First-principles data

* Mo₃WTa₄N₈ (space group C2/m): GGA-PBEsol density of states within about 0.4 eV of the Fermi level 0.392 states/eV per atom
* MoS2 (space group P21/m): LAK density of states within about 0.4 eV of the Fermi level 0.277 states/eV per atom
* Co₆ZrGe₃Si₃ (space group P-6m2), +1.6% biaxial strain in the (0001) plane: GGA-PBEsol (remark: doubtful: the average over energy may be far from the value at the Fermi level itself, and can even change the other way) density of states within about 0.4 eV of the Fermi level 0.695 states/eV per atom
* V₂H (space group I4₁/amd), -3% biaxial strain in the (001) plane, other dimensions held: LAK density of states within about 0.4 eV of the Fermi level 0.612 states/eV per atom
* VTiO₄ (space group I4₁md), +0.75% biaxial strain in the (001) plane: GGA-PBEsol density of states within about 0.4 eV of the Fermi level 0.346 states/eV per atom, spin polarisation near the Fermi level 79.13 %, largest spin moment on one atom 0.938 μB, energy relative to the unstrained cell 1.206 meV/atom, mean in-plane stress, positive in tension 2.849 GPa
* TiHf₅N₆ (space group P4/mmm), -1% uniaxial strain along [100]: AM05 density of states within about 0.4 eV of the Fermi level 0.324 states/eV per atom, energy relative to the unstrained cell 1.259 meV/atom, uniaxial stress, positive in tension -3.891 GPa
* Sn₄Ni₅Co₃Ti₄ (space group P-43m), on the lattice of V4Co3Ni5Sn4: LDA (remark: doubtful: the average over energy may be far from the value at the Fermi level itself, and can even change the other way) density of states within about 0.4 eV of the Fermi level 0.860 states/eV per atom
* Nb₃TaSe₈ (space group P2/m), +0.75% uniaxial strain along [100]: GGA-PBE density of states within about 0.4 eV of the Fermi level 0.641 states/eV per atom
* MoReS4 (space group P-3m1), at 2 GPa: GGA-PBE density of states within about 0.4 eV of the Fermi level 0.436 states/eV per atom
* Pb₆C₅ (space group C2/m), on the lattice of Sn6C5: GGA-PBE density of states within about 0.4 eV of the Fermi level 0.329 states/eV per atom
* Ni₂PtCo₉ (space group P4/mmm), +4.5% biaxial strain in the (001) plane, other dimensions held: LDA density of states within about 0.4 eV of the Fermi level 1.263 states/eV per atom, spin polarisation near the Fermi level -64.78 %, largest spin moment on one atom 1.716 μB
* Sr3Ru2O7 (space group I4/mmm): r²SCAN density of states within about 0.4 eV of the Fermi level 0.260 states/eV per atom, spin polarisation near the Fermi level -80.86 %
* WFeN₂ (space group P-6m2), +2.25% shear strain between [11-20] and [0001]: GGA-PBEsol density of states within about 0.4 eV of the Fermi level 0.550 states/eV per atom, largest spin moment on one atom 2.393 μB, energy relative to the unstrained cell 0.474 meV/atom, shear stress 1.006 GPa
* SiSn (space group Cm), +1% biaxial strain in the (001) plane: revTPSS (remark: doubtful) density of states within about 0.4 eV of the Fermi level 0.429 states/eV per atom, energy relative to the unstrained cell 0.805 meV/atom
* AlBP₂ (space group P-62m): rev-vdW-DF2 (remark: doubtful) density of states within about 0.4 eV of the Fermi level 0.085 states/eV per atom
* Mo₅WN₆ (space group C2/m), +1.12% shear strain between [100] and [001]: WC density of states within about 0.4 eV of the Fermi level 0.484 states/eV per atom
* WZr₃Ge₃Si₅ (space group P2): GGA-PBE density of states within about 0.4 eV of the Fermi level 0.295 states/eV per atom
* Nb₂VCN₂ (space group C2/m), at 8 GPa: PBE+rVV10L density of states within about 0.4 eV of the Fermi level 0.506 states/eV per atom
* Al₃Zr₃C₅ (space group P6₃/mmc): LDA density of states within about 0.4 eV of the Fermi level 0.096 states/eV per atom
* Hf3ZrMoWN6 (space group R3), +2.4% biaxial strain in the (0001) plane: LAK density of states within about 0.4 eV of the Fermi level 0.442 states/eV per atom
* Ru3Co6Cu5 (space group P3m1): GGA-PBE density of states within about 0.4 eV of the Fermi level 0.973 states/eV per atom, spin polarisation near the Fermi level -20.86 %, largest spin moment on one atom 1.672 μB
* ZrMo₃S₈ (space group P-6m2): rev-vdW-DF2 density of states within about 0.4 eV of the Fermi level 0.145 states/eV per atom
* TaSi₃C₄ (space group P3m1), +1.5% uniaxial strain along [11-20]: WC density of states within about 0.4 eV of the Fermi level 0.155 states/eV per atom
* MnAuS₂ (space group R-3m): GGA-PBEsol density of states within about 0.4 eV of the Fermi level 0.374 states/eV per atom, largest spin moment on one atom 1.868 μB